Simulation summary

When LiMoOCl2F3 (space group C2/m) is calculated with rev-vdW-DF2, the enthalpy of formation is -2.1 eV/atom.
When Ge3As2 (space group R-3m) is calculated with optB86b-vdW, the enthalpy of formation is 0.1 eV/atom.
Measurements on V5Ge3 (I4/mcm) find a formation enthalpy of -331.8 kJ/mol (tetragonal, 298 K). We ran DFT (PBEsol) on tetragonal V<sub>5</sub>Ge<sub>3</sub> (space group I4/mcm) and found that its enthalpy of formation is -0.4 eV/atom.
When rhombohedral HfAs<sub>2</sub>S<sub>2</sub> (space group R-3m) is calculated with r2SCAN+rVV10, the enthalpy of formation is -1.1 eV/atom.
We ran r2SCAN meta-GGA on ZnGa3Al4 (space group P4/mmm) and found that its enthalpy of formation is 0.1 eV/atom.
Experiment gives In2Te3 (F-43m) a formation enthalpy of -47.4 kcal/mol (298 K, combustion calorimetry). We ran optB86b-vdW on Bi2Te3-type In2Te3 (space group R-3m) and found that its enthalpy of formation is -0.2 eV/atom.
When Sc2VMoC4 (space group R-3m) is calculated with r2SCAN meta-GGA, the enthalpy of formation is -0.5 eV/atom.
When triclinic Bi<sub>3</sub>Rh<sub>3</sub>O<sub>11</sub> (space group P-1) is calculated with r2SCAN meta-GGA, the enthalpy of formation is -1.0 eV/atom.
We ran r2SCAN meta-GGA on orthorhombic ScMgB<sub>4</sub> (space group Pmma) and found that its enthalpy of formation is -0.6 eV/atom.
When KNb3C2S2 (space group P63/mmc) is calculated with r2SCAN meta-GGA, the enthalpy of formation is -0.9 eV/atom.
We ran r2SCAN+rVV10 on LiMg3Pd2AgSn3 (space group P3m1) and found that its enthalpy of formation is -0.5 eV/atom.
We ran r2SCAN+D4 on rhombohedral TiGeTe<sub>3</sub> (space group R3m) and found that its enthalpy of formation is -0.5 eV/atom.
We ran r2SCAN meta-GGA on monoclinic CrCoGa<sub>2</sub> (space group P2<sub>1</sub>/c) and found that its enthalpy of formation is -0.1 eV/atom.
When rhombohedral Al<sub>6</sub>WO<sub>12</sub> (space group R-3) is calculated with r2SCAN meta-GGA, the enthalpy of formation is -2.8 eV/atom.
When Ta2NiRu3Zn2 (space group Pn-3m) is calculated with r2SCAN meta-GGA, the enthalpy of formation is -0.4 eV/atom.
When LuSc7O4 (space group R3m) is calculated with r2SCAN meta-GGA, the enthalpy of formation is -2.0 eV/atom.
We ran r2SCAN+U on orthorhombic MnPtO<sub>4</sub> (space group Fdd2) and found that its enthalpy of formation is -1.3 eV/atom.
We ran r2SCAN+rVV10 on Ni2AsSe (space group P-6m2) and found that its enthalpy of formation is -0.3 eV/atom.
We ran r2SCAN meta-GGA on Sr2AgSc2Ge2VO12 (space group C2/c) and found that its enthalpy of formation is -2.7 eV/atom.
When monoclinic Ca<sub>2</sub>CrNbO<sub>6</sub> (space group P2<sub>1</sub>/c) is calculated with r2SCAN+U, the enthalpy of formation is -3.1 eV/atom.
When monoclinic ordered Cd<sub>0.15</sub>Zn<sub>0.85</sub>O (space group Pm) is calculated with HSE06 hybrid DFT, the enthalpy of formation is -1.5 eV/atom.
We ran r2SCAN+U on monoclinic BiCuO<sub>2</sub> (space group C2/c) and found that its enthalpy of formation is -1.0 eV/atom.
When Nb4N5 (space group I4/m) is calculated with r2SCAN meta-GGA, the enthalpy of formation is -1.2 eV/atom.
When tetragonal K<sub>2</sub>MgTiSi<sub>2</sub> (space group P-4m2) is calculated with r2SCAN meta-GGA, the enthalpy of formation is -0.2 eV/atom.